Simulation summary

Hf3ZrPd4Ge4 in #6
functional: r²SCAN
mean interatomic distance between zirconium and its 15 nearest neighbouring atoms: 3.096 Å
mean interatomic distance between hafnium and its 15 nearest neighbouring atoms: 3.089 Å

Hf3ZrTi4Al6 in Imm2
functional: r²SCAN
mean interatomic distance between zirconium and its 15 nearest neighbouring atoms: 3.116 Å